Simulation summary

| Formula | Functional | Remark | Enthalpy of the singlet transition state relative to the separated reactants at 298 K [kJ/mol] |
|---|---|---|---|
| ligand-exchange pathway from SiHCl3 + SiF4 to SiHCl2F + SiClF3 in the gas phase | ωB97M-V//ωB97X-D3(BJ) | not checked against measurements | 155.6 |